Simulation summary

[hybrid DFT (HSE06)] fluorine-on-oxygen substitutional defect in InGaZnO4 (amorphous), at an O site originally bonded to Ga at 1.83 Å, Zn at 1.93 Å, Zn at 1.96 Å, Fermi level at the conduction band minimum, against ½F2 and ½O2 (remark: a learned potential made the glass; not checked against measurements; one site in one model; the ion has left its site, so it's more like an interstitial near a neutral vacancy): defect formation energy, q = -1 = 0.64 eV
[optB88-vdW//rev-vdW-DF2] AlHF/Ir(111) (remark: the same calculation in rev-vdW-DF2 missed its lab check; a bond is so stretched that an adsorbate may be little more than its pieces): formation energy relative to Al(s) and HF(g) = -4.03 eV
[r2SCAN+rVV10//rev-vdW-DF2] adsorbed cyclo[C(C(C)2)CCC(CH3)(O)CHCH] on the Ru(10-11) surface (remark: the same calculation in rev-vdW-DF2 missed its lab check): formation energy w.r.t. CH4(g) + H2O(g) + H2(g) = 11.54 eV
[r2SCAN+rVV10//rev-vdW-DF2] SiH2Cl/Rh(211) (remark: the same calculation in rev-vdW-DF2 missed its lab check; a bond is so stretched that an adsorbate may be little more than its pieces; some starts fell apart, so it may be short-lived; the slab's lower magnetic state isn't used): formation energy w.r.t. SiH4(g) + HCl(g) + H2(g) = -3.46 eV